Computed values

At the r2SCAN level, the (231) surface of Ca12Hf5GeO24 (space group P-1) shows an E_surf of 1.2 J/m^2.

At the r2SCAN+rVV10 level, ordered Ga0.25Al0.75N(100) surface (space group No. 31) shows an E_surf of 2.6 J/m^2.

According to r2SCAN, the Ca-Ni-Pt compound CaNi5Pt42 (space group No. 12) has a cell volume per atom of 15 Å³/atom.

At the r2SCAN level, Zn(NH2)F (space group P212121) shows an energy gain upon hole self-trapping of 1.03 eV and a self-trapped hole level depth of 3.65 eV.

According to r2SCAN, Mg5Ti2Nb2C3O6 (space group P-3m1) has a calculated density of 4.93 g/cm^3, an energy relative to the most stable decomposition products of 36 meV per atom, a cohesive energy Ec of 6.14 eV per atom and an electronic DOS g(EF) of 0.13 per eV per atom.

At the r2SCAN level, Cu7HfTa7TcN16 (space group No. 12) shows a largest local moment of 2.17 μB, a magnetic polarization J of 0.00 T and an energetic preference for ferromagnetism over the lowest-lying alternative ordering of -25 meV per magnetic atom.

According to r2SCAN+rVV10, averaged at 300 K, Ge2SiO6 (space group No. 62) has an average hole effective mass of 3.20 m_0.

According to PBEsol, CsRh4Ge2As (space group P4/nmm) has a bulk modulus B0 of 57 GPa.